Simulation summary

trigonal As<sub>2</sub>In<sub>3</sub>Sb (P3m1, No. 156), neutral In<sub>Sb</sub> defect, 24-atom cell, from the pure elements
functional: PBE
remark: doubtful: it includes the strain energy of another functional's geometry
defect formation enthalpy ΔH<sub>f</sub>: 0.98 eV

rhombohedral AlO<sub>3</sub>Sc (R-3, No. 148), neutral V<sub>Al</sub> defect, 40-atom cell, from the pure elements
functional: MACE-MPA-0 (machine-learned potential)
defect formation enthalpy ΔH<sub>f</sub>: 11.34 eV

orthorhombic O<sub>4</sub>SiTi (Cmmm, No. 65), neutral V<sub>O</sub> defect (next to 1 Si and 2 Ti), 24-atom cell, from the pure elements
functional: SevenNet-0+D3(BJ) (machine-learned potential)
defect formation enthalpy ΔH<sub>f</sub>: 4.72 eV

triclinic ordered Bi<sub>2</sub>S<sub>1.5</sub>Te<sub>1.5</sub> (P-1, No. 2), neutral Bi<sub>i</sub> defect, 30-atom cell, from the pure elements
functional: r2SCAN+D3(BJ)-ATM
remark: doubtful: it includes the strain energy of another functional's geometry
defect formation enthalpy ΔH<sub>f</sub>: 1.93 eV

trigonal BiMg<sub>3</sub>Sb (P3m1, No. 156), neutral O<sub>i</sub> defect, under -0.8% of biaxial strain in the (0001) plane, 45-atom cell, from the pure elements
functional: PBEsol
defect formation enthalpy ΔH<sub>f</sub>: -3.24 eV

cubic C<sub>3</sub>NTi<sub>4</sub> (Pm-3m, No. 221), neutral V<sub>N</sub> defect, 32-atom cell, from the pure elements
functional: MACE-MPA-0 (machine-learned potential)
defect formation enthalpy ΔH<sub>f</sub>: 2.79 eV

hexagonal MoSSe (P-6m2, No. 187), neutral V<sub>S</sub> defect, 24-atom cell, from the pure elements
functional: LDA
remark: doubtful: it includes the strain energy of another functional's geometry
defect formation enthalpy ΔH<sub>f</sub>: 3.73 eV

trigonal AsGa<sub>6</sub>Sb<sub>5</sub> (P3m1, No. 156), neutral V<sub>Sb</sub> defect (site 1 of 5), 36-atom cell, from the pure elements
functional: SevenNet-0+D3(BJ) (machine-learned potential)
defect formation enthalpy ΔH<sub>f</sub>: 1.93 eV

rhombohedral CdNiO<sub>2</sub> (R-3m, No. 166), neutral V<sub>Ni</sub> defect, 28-atom cell, from the pure elements
functional: PBEsol
remark: doubtful
defect formation enthalpy ΔH<sub>f</sub>: 0.41 eV

Ga2AlN3 (P3m1), neutral Ga vacancy (site 1 of 2), 24-atom cell, from the pure elements
functional: SCAN
remark: doubtful: it includes the strain energy of another functional's geometry
defect formation enthalpy ΔH<sub>f</sub>: 6.96 eV

zincblende AlP (F-43m, No. 216), neutral P<sub>Al</sub> defect, 54-atom cell, P-rich
functional: PET-OMat-S (machine-learned potential)
defect formation enthalpy ΔH<sub>f</sub>: 1.47 eV

trigonal ordered Sn<sub>0.5</sub>Si<sub>0.5</sub>C (P3m1, No. 156), neutral H<sub>i</sub> defect, 32-atom cell, from the pure elements
functional: PBE
remark: doubtful: it includes the strain energy of another functional's geometry
defect formation enthalpy ΔH<sub>f</sub>: 2.27 eV

InAlN2 (Cm), neutral Al vacancy (site 2 of 3), 36-atom cell, from the pure elements
functional: PBEsol
defect formation enthalpy ΔH<sub>f</sub>: 9.47 eV

TiMoSeTe3 (P3m1), neutral Se vacancy, 24-atom cell, from the pure elements
functional: PET-OMAD-S (machine-learned potential)
remark: doubtful: it includes the strain energy of another functional's geometry
defect formation enthalpy ΔH<sub>f</sub>: 2.03 eV

NbSSe (P-6m2), neutral S vacancy, 24-atom cell, from the pure elements
functional: PBE+D3(BJ)
defect formation enthalpy ΔH<sub>f</sub>: 2.84 eV

monoclinic MnPS<sub>3</sub> (C2/m, No. 12), neutral S<sub>P</sub> defect, 30-atom cell, from the pure elements
functional: LDA
remark: doubtful: it includes the strain energy of another functional's geometry
defect formation enthalpy ΔH<sub>f</sub>: 1.77 eV

Sn3GeO8 (Immm), neutral Sn vacancy (site 2 of 2), 24-atom cell, from the pure elements
functional: PBE
defect formation enthalpy ΔH<sub>f</sub>: 11.29 eV

CuPt-ordered In<sub>0.5</sub>Ga<sub>0.5</sub>Sb, neutral V<sub>Ga</sub> defect, 28-atom cell, from the pure elements
functional: PBE
defect formation enthalpy ΔH<sub>f</sub>: 2.30 eV

diamond cubic Sn, neutral O<sub>i</sub> defect, 32-atom cell, from the pure elements
functional: LDA
remark: doubtful: it includes the strain energy of another functional's geometry
defect formation enthalpy ΔH<sub>f</sub>: -1.54 eV

trigonal MgO<sub>3</sub>Zn<sub>2</sub> (P3m1, No. 156), neutral Zn<sub>i</sub> defect, 36-atom cell, from the pure elements
functional: LDA
remark: doubtful: it includes the strain energy of another functional's geometry
defect formation enthalpy ΔH<sub>f</sub>: 3.19 eV

trigonal ordered In<sub>0.5</sub>Ga<sub>0.375</sub>Al<sub>0.125</sub>N (P3m1, No. 156), neutral In<sub>i</sub> defect, 48-atom cell, from the pure elements
functional: PBEsol
remark: doubtful: the cell, or its vacuum, may be too small for this result
defect formation enthalpy ΔH<sub>f</sub>: 5.63 eV

trigonal ordered AlAs<sub>0.5</sub>Sb<sub>0.5</sub> (P3m1, No. 156), neutral As<sub>i</sub> defect, 36-atom cell, from the pure elements
functional: PBE+D4
remark: doubtful: it includes the strain energy of another functional's geometry
defect formation enthalpy ΔH<sub>f</sub>: 1.94 eV

Be12Ta (C2/m), neutral Be vacancy (12-fold site), 26-atom cell, Be-rich
functional: PBE
remark: doubtful: it includes the strain energy of another functional's geometry
defect formation enthalpy ΔH<sub>f</sub>: 1.58 eV

trigonal Pb<sub>6</sub>S<sub>5</sub>Se (P-3m1, No. 164), neutral V<sub>S</sub> defect (site 3 of 3), 36-atom cell, from the pure elements
functional: LDA
defect formation enthalpy ΔH<sub>f</sub>: 2.22 eV

In2Si2O7 (C2/m), neutral Si vacancy, 33-atom cell, from the pure elements
functional: PBE
defect formation enthalpy ΔH<sub>f</sub>: 14.92 eV

rhombohedral ordered MgGe<sub>0.5</sub>Si<sub>0.5</sub>O<sub>3</sub> (R3, No. 146), neutral Ge<sub>i</sub> defect, 40-atom cell, from the pure elements
functional: PBE
defect formation enthalpy ΔH<sub>f</sub>: 7.85 eV

BeHgZn2Te4 (Pm), neutral Be vacancy, 32-atom cell, from the pure elements
functional: PET-OMat-S (machine-learned potential)
defect formation enthalpy ΔH<sub>f</sub>: 1.27 eV

SSeW, neutral S<sub>W</sub> defect in a sheet, 36-atom cell, from the pure elements
functional: PBEsol
remark: doubtful: it includes the strain energy of another functional's geometry
defect formation enthalpy ΔH<sub>f</sub>: 5.69 eV

InGa2AsSb2 (P3m1), neutral As-on-In antisite, 24-atom cell, from the pure elements
functional: MACE-MPA-0 (machine-learned potential)
defect formation enthalpy ΔH<sub>f</sub>: 0.79 eV

monoclinic KO3Cl (P21/m), neutral O vacancy (2-fold site), 40-atom cell, from the pure elements
functional: PBEsol
defect formation enthalpy ΔH<sub>f</sub>: 1.20 eV

S<sub>2</sub>Ta, neutral S<sub>Ta</sub> defect in a sheet, 36-atom cell, S-rich
functional: PET-OMat-S (machine-learned potential)
defect formation enthalpy ΔH<sub>f</sub>: 1.43 eV

rhombohedral ordered In<sub>0.5</sub>Al<sub>1.5</sub>O<sub>3</sub> (R3, No. 146), neutral V<sub>O</sub> defect (4-fold site), 40-atom cell, from the pure elements
functional: PBE
defect formation enthalpy ΔH<sub>f</sub>: 4.46 eV